DFT results

Task: estimate the DFT (r2SCAN) result for an excess Cs atom in non-crystalline La₂O₃ (charge +1, mean over cells' lowest sites) (remark: a learned potential made the glass).
Answer: atoms-in-molecules (AIM) charge on Cs 0.77 e and net spin magnetization 0.0 μB

Task: estimate the r²SCAN+rVV10 result for one cesium atom on free-standing monolayer 1H-MoSe₂ with a vacancy of one molybdenum and three of its selenium neighbours (cut from the upper face) (where it lands from below).
Answer: atoms-in-molecules (AIM) charge on Cs 0.85 e, Hirshfeld magnetic moment of Cs 0.03 μB, net spin magnetization 1 μB, shortest cesium–selenium distance 3.68 Å and shortest cesium–molybdenum distance 3.99 Å